Computed values

Q: What does BLYP give for IrSc₄ (space group P1̄)?
A: The D(E) averaged from about 0.4 eV below to about 0.4 eV above EF is 1.161 states/eV per atom.

Q: What does r²SCAN give for Au₂Ti (space group I4/mmm) (+2.4% uniaxial strain parallel to [100]) (remark: without LO-TO splitting)?
A: The maximum zone-center phonon frequency (no LO-TO splitting) is 220 1/cm.